Calculated properties

the reaction Ti(CH3)Cl3* + AlH2* → Ti(CH3)Cl2* + AlH2Cl* on Al-terminated γ-TiAl(110)
functional: harmonic transition-state theory on rev-vdW-DF2
remark: this method missed its lab check on barriers
log10 of the forward rate constant in s⁻¹ (200 °C, per site at unit coverages): 8.8
log10 of the forward rate constant in s⁻¹ (300 °C, per site at unit coverages): 9.5
log10 of the forward rate constant in s⁻¹ (400 °C, per site at unit coverages): 10.0

SiH2OC(CH3)(CHC(CH3)(O))* → acac* + SiH2* on Ni/Si-terminated NiSi(111), acac: acetylacetonate
functional: r2SCAN+rVV10//rev-vdW-DF2
remark: the same calculation in rev-vdW-DF2 missed its lab check; a lower path, on which other bonds change too, may exist
activation barrier from the adsorbed reactant: 1.10 eV